* gallium arsenide [F-43m], Mn_Ga substitutional defect in the Ga core of a 60° full dislocation, Burgers vector 1/2⟨110⟩, line along ⟨110⟩, glide plane (111), core structure: glide set, with a 5/7 ring and a single period, one defect per 16.0 Å of line: HSE06 on r²SCAN geometries (remark: the same calculation in r2SCAN missed its lab check in Si; includes the potential of a charged line, which depends on the cell) defect–dislocation interaction energy, attraction counted as positive, Fermi energy 0.17 eV above the valence band edge 0.64 eV, defect–dislocation interaction energy, attraction counted as positive, Fermi energy 1.08 eV above the valence band edge 0.64 eV
* InP [F-43m], In vacancy at the P core of the 30° Shockley partial, Burgers vector 1/6⟨112⟩, line along ⟨110⟩, glide plane (111), core structure: glide set, with its core atoms paired along the line, one defect per 16.7 Å of line: HSE06 on r²SCAN geometries (remark: the same calculation in r2SCAN missed its lab check in Si; includes the potential of a charged line, which depends on the cell; a neighbour fills the vacancy at the core or in the bulk) defect–dislocation interaction energy, attraction counted as positive, Fermi energy 0.55 eV above the valence band edge 0.96 eV, defect–dislocation interaction energy, attraction counted as positive, Fermi energy 1.29 eV above the valence band edge 1.16 eV
* silicon carbide [P6_3mc], nitrogen interstitial at the 30-degree Si-core basal-plane Shockley partial, 4H polytype, Burgers vector 1/3⟨1-100⟩, line along ⟨11-20⟩, glide plane (0001), core structure: glide set, with its core atoms paired along the line, one defect per 12.3 Å of line: HSE06 on r²SCAN geometries (remark: the same calculation in r2SCAN missed its lab check in Si) Eb to the dislocation (Eb > 0 attractive), EF at midgap, q_core = +1, q_bulk = 0 2.22 eV, defect–dislocation binding energy for q = +1, positive for attraction 2.84 eV, defect–dislocation binding energy for q = -1, positive for attraction 1.99 eV